SrRu2GeAs (I4mm), neutral Va_As center, 25-atom cell, μi = μi(pure element) / r2SCAN meta-GGA / energy of formation 4.7 eV
Sc4IrNiCu2 (R-3m), neutral Sc_Cu center, 32-atom simulation cell / DFT (PBEsol) / mean density of states in a window of roughly ±0.4 eV centred on EF 0.754 states/eV per atom
SrMgAg2Ga2 (P-3m1) / PET-OMat-S (machine-learned potential) / elastic constant C44 20.49 GPa / νH 0.280 / longitudinal sound velocity vl (polycrystalline) 3.700 km s⁻¹ / polycrystalline transverse sound velocity 2.046 km s⁻¹ / Debye characteristic temperature from elastic data 240.5 K
LaScPt2Ge2 (P-3m1), (10-10) surface plane, 7.6 Å thick layer / vdW-DF-C09 / mean density of states in a window of roughly ±0.2 eV centred on EF 0.694 states/eV per atom